Computed values

At the PET-OMAD-S (machine-learned potential) level, a two-dimensional (2D) nanosheet of Bi4S6Sb2Te3 shows a mixing energy relative to isostructural Bi4Sb2Te9 and Bi4Sb2S9 sheets of 31.64 meV atom⁻¹.